Calculated properties

At the HSE06 level, a Ni substitutional on Pd (site 2 of 4) in PtPd9Bi2 [P4/mmm, No. 123] (1 out of 18) shows a substitution energy of 0.94 eV.
According to r2SCAN, a neutral Ni monovacancy in MgNiIn5 [P4/mmm, No. 123] (28 atoms per supercell) has a mean outward shift of the defect site's first shell of neighbours of -0.031 Å and a largest shift of a host atom of 0.097 Å.
At the r2SCAN level, a Hf substitutional on Nb in NbCoAl [I4mm, No. 107] (1 out of 9) shows a lattice constant a of 2.910 Å, a lattice constant c of 10.16 Å, a mean distance from the doped site to its 14 nearest neighbours of 2.898 Å and a change in volume per atom of 0.872 %.
At the HSE06 level, neutral Y on the Ir site in Y4RuIr2 [R-3m, No. 166] (28 atoms per supercell) shows a density of states within about 0.4 eV of the Fermi level of 0.486 states/eV per atom.
At the HSE06 level, K10PdPtAg2O4 [I4/mmm, No. 139] (remark: doubtful: it includes the strain energy of another functional's geometry) shows a formation energy of -0.67 eV/atom.
At the GAM level, a Ta substitutional on vanadium in Mg2VNi9 [P4/mmm, No. 123] (1 out of 4) (remark: doubtful: the average over energy may be far from the value at the Fermi level itself, and can even change the other way) shows a density of states within about 0.4 eV of the Fermi level of 0.980 states/eV per atom and a spin polarisation near the Fermi level of -44.04 %.
At the AM05 level, a neutral Sc monovacancy in ScTiMn4 [F-43m, No. 216] (24 atoms per supercell) shows a density of states within about 0.4 eV of the Fermi level of 1.467 states/eV per atom, a spin polarisation near the Fermi level of 11.82 %, a net spin moment of the cell of 4.064 μB and a largest spin moment on one atom of 0.332 μB.
According to HSE06, a neutral Sn vacancy (4-fold site) in Pd6AuSn12 [R-3] (38-atom cell) has a density of states within about 0.4 eV of the Fermi level of 0.380 states/eV per atom.
According to HSE06, Er substituting for Y (6-fold site) in Y3CuO6 [P-1] (1 in 9) (remark: doubtful) has a computed widest gap near the Fermi level of 3.151 eV.
According to HSE06, Ba5Bi2O2(010) [C2/m, No. 12] (11.1 Å thin film) has a computed band gap of 0.41 eV.
At the HSE06 level, a neutral S vacancy (site 1 of 4) in Cd4HgS4Se [Cm] (30-atom cell) shows a mean outward shift of the defect site's first shell of neighbours of -0.245 Å and a largest shift of a host atom of 0.667 Å.
At the AM05 level, La2SiO5 [P21/c] (remark: doubtful: it includes the strain energy of another functional's geometry) shows a formation energy of -3.42 eV/atom.
According to r²SCAN+D3(BJ)-ATM, VTaO4 [C2/m, No. 12] has a largest spin moment on one atom of 1.577 μB.
At the HSE06 level, SrSiV2O8(10-10) [P-3, No. 147] (13.8 Å thin film) shows a computed smallest direct gap of 4.600 eV.
According to SG4, Sn3Ge3Se3STe2 [Cm, No. 8] (remark: doubtful: it includes the strain energy of another functional's geometry) has a formation energy of -0.29 eV/atom.
At the PET-OMat-S (machine-learned potential) level, a Hf substitutional on Mo in gamma-MoC [P-6m2, No. 187] (1 out of 18) shows a substitution energy of 0.14 eV.
At the r2SCAN level, V3IrRh [Cmmm, No. 65] shows a formation energy of -0.33 eV/atom.
At the mBEEF level, La2Pd2Te(100) [P4/mbm, No. 127] (7.8 Å thin film) shows a computed band gap of 0.00 eV.
At the HSE06 level, the (110) surface of Ti2Ru5Al3 [P2/m] (8.3 Å film) shows a computed band gap of 0.00 eV.
According to HSE06, Lu3InS6 [R-3, No. 148] has a computed band gap of 2.80 eV.
At the SevenNet-0 (machine-learned potential) level, Ni substituting for Sb (next to 3 Se and 3 Te) in Sb2Se2Te [R3m] (1 in 14) (remark: doubtful: it includes the strain energy of another functional's geometry) shows a substitution energy of 0.67 eV.
At the HSE06 level, a neutral Y vacancy in YSeF [Pnma] (24-atom cell) (remark: doubtful: the cell, or its vacuum, may be too small for this result) shows a computed widest gap near the Fermi level of 1.864 eV and a computed gap between filled and empty levels of 0.000 eV.
According to r2SCAN, In2AsSb(110) [Pmc2_1, No. 26] (7.7 Å thin film) has an electron affinity of 3.87 eV.
According to PBEsol, a Zn substitutional on Si in NpPd2Si2 [I4/mmm, No. 139] (1 out of 10) (remark: not the ground state) has a lattice constant a of 4.001 Å, a lattice constant c of 10.35 Å, a mean distance from the doped site to its 5 nearest neighbours of 2.489 Å and a change in volume per atom of 0.281 %.
According to LDA, a neutral Co monovacancy in YCo2P2 [P-3m1, No. 164] (30 atoms per supercell) has a density of states within about 0.4 eV of the Fermi level of 0.688 states/eV per atom.
At the HSE06 level, a (010) slab of TlCdSb (thickness of about 10 Å, with substitution of the outermost Tl by Na) shows a computed smallest direct gap of 1.159 eV.
At the r2SCAN level, RbLiZnO2(110) [C2/m, No. 12] (12.7 Å thin film) shows an ionization energy of 3.45 eV.
According to HSE06, Ag2AuGaF6(010) [C2/m, No. 12] (17.1 Å thin film) has an ionization energy of 7.50 eV.
At the HSE06 level, neutral Co on the Ge site in Ba2CoGe2O7 [P-42_1m, No. 113] (24-atom supercell, referenced to the pure elements) (remark: doubtful: it includes the strain energy of another functional's geometry) shows a formation energy of 2.85 eV.
According to r2SCAN, RbNaZnS2 [C2/c, No. 15] has a computed smallest direct gap of 2.936 eV.
According to PBEsol, Sc3O [R-3c, No. 167] has a formation energy of -1.53 eV/atom.
At the PET-MAD-S 1.6+D3(BJ) (machine-learned potential) level, Sn5S8Se2 [C2/m, No. 12] shows a formation energy of -0.57 eV/atom.